Simulation summary

According to ωB97M-V/SMD//B3LYP-D4, the cleavage of the Zr-O bond in ZrF$_{3}$-OSi(OH)$_{3}$ (a model cluster for Zr silicate) by aqueous HF (pathway with the entering group first bound to the metal, at 1 M etchant with 3 more explicit waters) (remark: this method missed its lab check; the metal has fewer neighbors than in many solids, so may react far more easily than its film; the metal may hold too few waters; ωB97M-V's barriers on metals are below measured ones; forms with a further bridge, which can be much lower, were left out) has a ΔE‡_elec(gas) contribution to ΔG‡ (25 °C) of 90.9 kJ/mol, a continuum solvation correction ΔΔG_solv to the free-energy barrier at 25 °C of -62.0 kJ/mol, a zero-point vibrational energy (ZPVE) contribution to the Gibbs energy of activation at 25 °C of 1.1 kJ/mol, a thermal enthalpy component of the free energy barrier at 25 °C of -0.1 kJ/mol and an entropic component of the activation free energy (−TΔS, 25 °C) of 1.0 kJ/mol.
At the r2SCAN-D4/SMD//B3LYP-D4 level, the aqueous cleavage of the Si-N bond of Si(NH2)(OH)2-N(SiH3)2 (a cluster model of silicon nitride) by HO2⁻ (keeping its O-O bond) (3 further explicit waters, etchant at 1 mol/L, associative path) (remark: this method missed its lab check; ωB97M-V's Si-N barriers are far below those from measured etch rates) shows a Gibbs energy of activation at 25 °C taken as the largest increase from the reactants or any preceding minimum of 53.5 kJ/mol and a common logarithm of the transition-state theory (TST) rate per bond per second in 1 molar etchant at 25 °C of 3.4.
According to rev-vdW-DF2, CH$_{3}$ adsorbed on RuAl(110) exposing both Al and Ru atoms has a d(C_ads–Al_surf), shortest of 2.27 Å, a d(C_ads–Ru_surf), shortest of 2.29 Å and a largest C-H bond length inside the adsorbate of 1.13 Å.
At the DD-r2SCAN + one-dimensional multiphonon theory with HSE06 coupling level, substitutional chromium on the aluminum site in aluminum nitride (spin state with total moment 1 μB for defect charge +2 and 2 μB for defect charge +1) (remark: depends on where the coupling is taken; such values missed their lab check badly, and real capture can be far faster) shows a direct multiphonon hole capture cross-section at room temperature, charge state +1 of 2e-22 cm².
At the RPBE//rev-vdW-DF2 level, atomic H adsorbed on Al-terminated θ-CuAl2(001) precovered with 10.9 H per nm² (lateral cell area: 1.83 nm²) (remark: the same calculation in rev-vdW-DF2 missed its lab check on clean surfaces; the clean surface's cell may differ in width) shows a ΔΔE_ads vs. clean surface (positive = weaker binding) of 0.30 eV.
According to ωB97M-V//ωB97X-D3(BJ), the gas-phase protolysis Ru(CH3)Cp(CO)2 + HCOOH → Ru(HCOO)Cp(CO)2 + CH4 (remark: this method missed its lab check on transition metals' reaction enthalpies) has a H(products) − H(reactants) at 298 K of -61.3 kJ/mol, a ΔG$_{r}$ at 1 bar and 100 °C of -48.8 kJ/mol, a ΔG$_{r}$ at 1 bar and 200 °C of -45.2 kJ/mol, a ΔG$_{r}$ at 1 bar and 300 °C of -41.5 kJ/mol and a ΔG$_{r}$ at 1 bar and 400 °C of -37.7 kJ/mol.
According to harmonic transition-state theory on RPBE//rev-vdW-DF2, the decomposition of surface-bound H$_{2}$O to surface-bound OH and H on Mo(110) with 3.6 coadsorbed PF$_{3}$ per nm² (lateral cell area: 1.12 nm²) (remark: any barrier to entering the layer is left out) has a log10(reaction probability per collision from the gas) at 300 °C, site blocking by the layer ignored of -0.6.
At the DFT-r2SCAN level, a Ga atom (bonded to 4 O; 3.22 Å from the defect) at interstitial H (charge -1; as H on metal; nearest metals Zn at 1.6 Å, Ga at 1.7 Å, Zn at 3.0 Å, Ga at 3.2 Å and In at 3.3 Å) in a-InGaZnO$_{4}$ cooled at a rate of 3 × 10¹² K/s (remark: such values missed their lab check; a learned potential made the glass; usually not the lowest form at this charge) shows a ⁷¹Ga quadrupole coupling constant (C_Q) of -19.6 MHz and a quadrupolar asymmetry of 0.78.
According to HSE06 ΔSCF on r2SCAN+rVV10 geometries, a Hf atom (in a molecule with no bond to the surface; bonded to 4 O) of intact adsorbed Hf(OtBu)4 on β-Si3N4(0001) with 6.0 NH2 and 6.0 NH per nm² (coverage 0.67 per nm²) (remark: not checked against measurements; less sure for a transition metal in a compound) has a core-level Hf 4f7/2 binding-energy shift (relative to Hf bonded to 4 O in gaseous Hf(OtBu)4) of -0.35 eV.
According to B3LYP-D4/C-PCM with no outer waters, [GaF$_{3}$(OH)(H$_{2}$O)]⁻(aq) (trigonal-bipyramidal geometry, singlet state) has a largest harmonic wavenumber of 3824 1/cm.
According to r2SCAN-D4/SMD//B3LYP-D4, the aqueous cleavage of the Sn-O bond of Sn(OH)3-OIn(OH)2(H2O) (a cluster model of an oxide of In, Ga, Zn or Sn, such as IGZO or ITO) by HF with H3O⁺ (1 M pre-complexed etchant, +3 explicit H2O, new metal-ligand bond forms first) (remark: this method missed its lab check; the change with temperature is unreliable; the metal has fewer neighbors than in many solids, so may react far more easily than its film; the metal may hold too few waters; ωB97M-V's barriers on metals are below measured ones; forms with a further bridge, which can be much lower, were left out) has a per-bond log10 TST rate (rate in s⁻¹) for 1 M preassociated etchant at T = 80 °C of 4.9.
At the ωB97X-V level, the transition state of the gas-phase abstraction RuCl2(CO)3 + CH3 → RuCl(CO)3 + CH3Cl (doublet path) shows a Ru···Cl separation in the bond undergoing cleavage of 2.41 Å, a MBO of the breaking Ru–Cl bond of 0.60, a forming C–Cl bond length of 2.12 Å and a C–Cl Mayer bond order (forming bond) of 0.56.
At the DD-r2SCAN level, Al on Si's site next to Zn on Si's site in diamond cubic Si (space group Fd-3m) (in its lowest form at each charge) shows a relaxation volume for q = -1, E$_{F}$ at the VBM of 7.4 Å³, a V$_{rel}$ (q = -1, E$_{F}$ = CBM) of 10.1 Å³, a strain derivative of the defect formation energy, dE_f/dε, for biaxial tension in the (001) plane, q = -1, E$_{F}$ at the VBM of -57 meV/%, a strain derivative of the defect formation energy for uniaxial stress along [110] (tensile strain positive), charge state -1, E$_{F}$ at the VBM, minimum over defect orientations of -78 meV/% and a max ∂E$_{form}$/∂ε for [110] uniaxial stress, tension positive, maximum taken over orientations, charge state q = -1, ε$_{F}$ = VBM of 24 meV/%.
At the r2SCAN ΔSCF level, a hydroxyl's O at interstitial H (charge +1) in amorphous In-Zn oxide (In:Zn = 1:2) (remark: a learned potential made the glass; without the cell's charged background, about 0.2 eV higher per unit of positive charge; some sites aren't minima in HSE06; some sites include a lasting rearrangement of the glass) shows a mean O 1s core-level binding-energy shift over 27 sites (relative to the O mean in the defect-free film) of 1.56 eV, a lowest O 1s core-level shift among 27 sites, relative to the mean O 1s binding energy of the defect-free film of 0.76 eV, an E$_{b}$(O 1s, highest of 27 sites) − E$_{b}$(O 1s, defect-free film mean) of 2.34 eV, a mean shift in O 1s core-electron binding energy (ΔCEBE) across the 3 sites whose first coordination shell is 2 In, measured from the O average in the defect-free film of 1.02 eV, an O 1s XPS binding energy shift from the oxygen average of the defect-free film, mean of the 6 sites coordinated to 2 In and 1 Zn of 1.58 eV and an O 1s XPS binding energy shift from the oxygen average of the defect-free film, mean of the 9 sites coordinated to 1 In and 2 Zn of 1.72 eV.
According to DFT-HSE06, Pca2₁ HfO$_{2}$ with Ca on 3.12% and W on 3.12% of the cation sites (fully relaxed, one Hf$_{30}$CaWO$_{64}$ special quasirandom structure (SQS), single-domain, x_1 along the long axis and x_3 along P, with P referenced to fluorite) (remark: not checked against measurements) has a C44 of 94 GPa, a C55 of 83 GPa and a C66 of 127 GPa.
According to r2SCAN+rVV10, a shorted capacitor of wurtzite Zn0.67Mg0.33O (0001) between Hf(0001) electrodes (8 cation planes thick, ordered alloy with zigzag chains of the rarer cation, hcp Hf strained to fit the film, single domain) (remark: not checked against measurements) has a lower principal misfit strain in the electrode fitted to the film (+ tensile, − compressive) of 1.7 % and a maximum in-plane principal strain applied to the electrode to match the film (positive for tension) of 1.7 %.
At the r2SCAN+rVV10 level, a surface W atom (bonded to 10 W, and to Cl and Al of the adsorbate; 0.1 Å above the adsorbate-free surface's top heavy atom; one of 2 alike) beside intact adsorbed AlCl3 on bare W(110) surface (areal coverage of 0.88 per square nanometer) (remark: at best metastable, as a reacted form is lower) shows a lower end of the W–W bond-length range of 2.73 Å, an upper end of the W–W bond-length range of 3.24 Å, a length of the W-Cl bond to the adsorbed species of 2.57 Å and a length of the W-Al bond to the adsorbed species of 2.94 Å.
According to DFT-HSE06, w-ZnS:Cd with Cd at 16.7% of cation sites (no applied stress, one SQS realization with cell contents Zn$_{40}$Cd$_{8}$S$_{48}$, uniformly poled (one domain)) (remark: not checked against measurements) has a C11 of 114 GPa, a C12 of 55 GPa, a C13 of 43 GPa, a C33 of 132 GPa and a C44 of 26 GPa.
According to a mean-field microkinetic model on rev-vdW-DF2 (worse than guessing on published processes), thermal ALD of Co on Co(0001) from Co(acac)2, then HCOOH (doses: 10 Pa for 2 s then 100 Pa for 10 s, with 5 s purges, acac: acetylacetonate) (remark: this model missed its lab check; may miss an oxide, with no Hubbard U; the model has no sink for the precursor's carbon, so any that stays limits growth; saturation is unsure, as dense layers rebuild the surface; self-limited growth) has a net number of Co atoms deposited per unit area per cycle at 400 °C of 2.4 atoms/nm².
At the HSE06 on r2SCAN+rVV10 geometries level, 4-layer GaSe with AbbA CaaC AccA CaaC stacking (site order: bottom to top, uppercase = anion) (remark: not checked against measurements) shows an E$_{v}$ relative to the top-surface vacuum level (maximum at k = 0.08 × ΓM from Γ) of -5.733 eV, a projected weight of the highest-energy valence band state on layer 1 from the bottom of 15 %, a projected weight of the highest-energy valence band state on layer 2 from the bottom of 37 %, a projected weight of the highest-energy valence band state on layer 3 from the bottom of 35 %, a projected weight of the highest-energy valence band state on layer 4 from the bottom of 13 % and a CBM energy at the Γ point referenced to the top-surface vacuum level of -3.599 eV.
At the r2SCAN+rVV10 level, formerly bare GaN(10$\bar{1}$0) after exchanging 2.0 N per nm² for F at 3 F per N (A = 0.99 nm² per surface cell) shows a vacuum level shift relative to the unmodified surface, referenced to the electrostatic potential deep in the slab of 2.42 eV.
At the PBEsol on HSE06 geometries level, the boron–magnesium complex ($\mathrm{B_{N}}$–$\mathrm{Mg_{B}}$) in h-boron nitride (space group P6$_{3}$/mmc) (q = 0, S = 1/2, approximately C1 symmetry, experimental lattice) shows a summed spin population Σρ(B) of 0.69 electrons, a summed spin population Σρ(Mg) of 0.07 electrons and a summed spin population Σρ(N) of 0.24 electrons.
At the r2SCAN ΔSCF on r2SCAN+rVV10 geometries level, a C atom (bonded to 3 H and N; one of 10 alike) of intact adsorbed Ta(NMe2)5 on hydroxylated monoclinic HfO$_{2}$($\bar{1}$11) surface (2.3 terminal OH/nm², 2.3 bridging OH/nm²) (areal coverage of 0.76 per square nanometer) (remark: not checked against measurements; at best metastable, as a reacted form is lower) shows a C 1s XPS binding-energy shift relative to C bonded to 3 H and N in gas-phase pentakis(dimethylamino)tantalum of -0.40 eV and an initial-state part of the C 1s shift (relative to C bonded to 3 H and N in gaseous Ta(NMe2)5) of 0.38 eV.
According to LAK on r2SCAN geometries, MgZnO2 (Pmc21) with Mo on 3.12% of the Mg sites (6.6×10²⁰ cm⁻³) (ordered alloy, periodic array of neutral dopants, at the undoped r2SCAN lattice, site symmetry 1, no spin-orbit coupling) (remark: not checked against measurements; another form is close in energy, and other methods may prefer it) has a shift ΔE of the lowest CBM-derived majority-spin level upon doping of -0.337 eV, a spectral weight of the lowest CBM-derived majority-spin level of 20 %, a majority-spin energy shift due to doping of the second-lowest-lying level of the split conduction band bottom of 0.020 eV and a w$_{2}$ of the split conduction band minimum (majority spin) of 78 %.